Computed values

Task: estimate the PBEsol result for a (001) slab of titanium digermanide (roughly 11 Å in thickness, outermost Ti sites occupied by Si).
Answer: E_vac − E_F 4.74 eV

Q: What does HSE06 give for Hg3S2Te(11-20) in No. 156 (thickness t = 4.4 Å)?
A: The ionization potential (IP) is 5.83 eV.

Task: estimate the LDA result for niobium chromium nitride (NbCrN) in No. 129.
Answer: density of states within about 0.2 eV of the Fermi energy 0.384 states/eV per atom

Task: estimate the PBE+D3(BJ) result for an I_Se center (next to 3 Mo) in tin molybdenum selenide (SnMoSe4) in No. 187 (1/16 substitution).
Answer: unit-cell parameter a 3.520 angstrom, cell parameter along the c axis 12.68 angstrom, ⟨d_NN⟩ (dopant site, 3-fold coordination) 2.777 angstrom and volume change per atom 2.196 %

Task: estimate the PET-MAD-S 1.6 (machine-learned potential) result for lithium tantalum niobium oxide (Li2TaNbO6) in No. 146.
Answer: formation energy referenced to the R3c phases of LiTaO3 and LiNbO3 2.081 meV atom⁻¹

Q: What does PET-OMat-S (machine-learned potential) give for CuPt-ordered GaAlAs2(11-20) in No. 160 (thickness t = 4.1 Å)?
A: The surface energy γ is 0.52 J m⁻².

Q: What does PET-OMAD-S (machine-learned potential) give for magnesium zinc selenide (MgZn3Se4) in No. 215?
A: The shear modulus (VRH average) is 23.49 GPa, the E_Hill is 61.98 GPa, the max. Γ phonon freq. (computed cell) is 296.4 1/cm, the formation energy referenced to the F-43m phases of ZnSe and MgSe is 11.89 meV atom⁻¹, the isotropic Poisson ratio (VRH) is 0.319 and the speed of sound (longitudinal, polycrystalline) is 4.300 km/s.

Q: What does PBEsol give for In2Ga3As2N3 in C2?
A: The calculated electronic band gap is 0.00 eV.

Task: estimate the PBEsol result for the (11-20) facet of indium gallium scandium nitride (InGa2ScN4) in No. 156 (thickness t = 5.0 Å).
Answer: ionization potential (IP) 4.85 eV

Task: estimate the PET-OMat-S (machine-learned potential) result for the (101) facet of cobalt nickel silicide (CoNiSi4) in No. 123 (thickness t = 6.2 Å).
Answer: surface energy γ 1.29 J m⁻²

Task: estimate the PET-MAD-S 1.6 (machine-learned potential) result for hafnium zirconium gallium nitride (Hf5ZrGa2N2) in No. 8.
Answer: shear modulus (VRH average) 86.62 GPa, E_Hill 212.3 GPa and max. Γ phonon freq. (computed cell) 521.0 1/cm

Task: estimate the HSE06@PBE result for Ge4S3Se5 in No. 5.
Answer: calculated electronic band gap 2.72 eV

Q: What does revPBE give for Sc2SiGeO7 in No. 8 (remark: doubtful: it includes the strain energy of another functional's geometry)?
A: The ΔH_f is -2.64 eV/atom.

Task: estimate the PBE+D3(BJ) result for a 2D sheet of BiSbS3 in No. 8 (3-layer) (remark: doubtful).
Answer: electron affinity (EA) 5.48 eV

Task: estimate the PBEsol result for ScTaCO in P-6m2.
Answer: density of states within about 0.4 eV of the Fermi energy 0.201 states/eV per atom

Task: estimate the GLLB-SC result for molybdenum trioxide-II in No. 11 (remark: doubtful).
Answer: direction-averaged hole mass m_h (harmonic mean) 1.915 m_0